First-principles data

HSE06 gives the Ca–Cl complex (Ca_Zr–Cl_O) in monoclinic ZrO2 in #14 (charge 0, spin 1/2, on the O site with 3 Zr at a mean 2.09 Å, about C1 symmetry, nucleus: Zr with 7 O at 2.05 to 2.25 Å, 4.5 Å from the atom with the most spin) (remark: this charge is never the stable one; the isotropic part is numerically unsure by about 3 MHz; the isotropic part lacks core polarization) a ⁹¹Zr hyperfine interaction tensor eigenvalue closest to zero of -4.37 MHz, a ⁹¹Zr hyperfine interaction tensor eigenvalue of second-largest magnitude of -4.44 MHz and a zirconium-91 principal hyperfine coupling (largest in magnitude) of -9.26 MHz.

HSE06 predicts that La on Zr's site next to a vacancy of O in ZrSiO4 in I41/amd (charge 0, spin 1/2, about Cs symmetry, nucleus: Zr with 8 O at 2.10 to 2.28 Å, 3.64 Å from the atom with the most spin) (remark: this charge is never the stable one; the isotropic part is numerically unsure by about 3 MHz; the isotropic part lacks core polarization) has a ⁹¹Zr hyperfine interaction tensor eigenvalue closest to zero of -13.5 MHz, a ⁹¹Zr hyperfine interaction tensor eigenvalue of second-largest magnitude of -13.6 MHz and a zirconium-91 principal hyperfine coupling (largest in magnitude) of -20.5 MHz.